Calculated properties

Compound & Case & Method & Remark & Result \\
\hline
self-trapped holes (a peroxide at charge +2) in amorphous In-Ga-Zn oxide (In:Ga:Zn = 1:1:2) & on atoms within a few Å of an O site at the top of the valence band, originally bonded to Zn at 1.95 Å, Zn at 2.02 Å, In at 2.12 Å, In at 2.35 Å, Fermi level at the conduction band minimum, against the perfect film & r2SCAN meta-GGA & a learned potential made the glass; not checked against measurements, and a related check on crystals missed; one site in one model & E_form, charge state +2 2.86 eV \\
Co(0001) surface carrying 6.3 adsorbed chlorine atoms per nm², with no termination before adsorption & surface area of 0.63 nm² per cell & r2SCAN+rVV10 & from a provisional projection & mean Cl-Co ICOHP (added Cl bonded to 3 Co, in an hcp hollow) -1.52 eV; mean Cl-Co bond order ICOBI (added Cl bonded to 3 Co, in an hcp hollow) 0.22 \\
W (bcc) grain boundary (Σ3, twist, (110) plane) with B solute & 1 solute atom per 0.85 nm² & GGA-PBEsol & only its sign in r2SCAN was checked against measurements & Rice-Wang ΔW_sep per solute, most favorable free-surface site on either side of the fracture (< 0 embrittling) -0.81 eV \\
H3PO4-promoted aqueous-phase hydrolysis of the Si-O linkage in the SiH2(GeH3)-OH cluster representing SiGe & with 3 extra explicit water molecules and 1 M etchant, via an associative route & PBE0-D3(BJ)/SMD//B3LYP-D4 & this method missed its lab check; the change with temperature is unreliable & log10(k_Eyring/s⁻¹) per bond at 80 °C with 1 mol/L etchant 2.7; log10(k_Eyring/s⁻¹) per bond at 160 °C with 1 mol/L etchant 2.9 \\